[HSEsol] Cd4Se4TeZn (space group R3m): calculated bandgap energy = 0.63 eV